DFT results

Nb3Al2C(211) surface in P4_132; DFT-r2SCAN; specific surface energy 2.5 J/m²
AuSn2P(21-34) surface in R-3m; DFT-r2SCAN; specific surface energy 0.6 J/m²
Zn2Sn2As3P in C2, (10-1) surface; r2SCAN+rVV10; specific surface energy 0.9 J/m²
Ni25Si9(01-12) surface in P-3, no spin; DFT-r2SCAN; specific surface energy 2.3 J/m²
Ba5Sb2O2 in P4/mmm, (001) surface; DFT-r2SCAN; specific surface energy 0.6 J/m²
TaNb in Pm-3m, (210) surface; DFT-r2SCAN; specific surface energy 2.5 J/m²
Nb5Si3 in I4/mcm, (102) surface; DFT-PBEsol; specific surface energy 2.7 J/m²
ThTiO4(112) surface in I4_1/a; r2SCAN+rVV10; specific surface energy 1.4 J/m²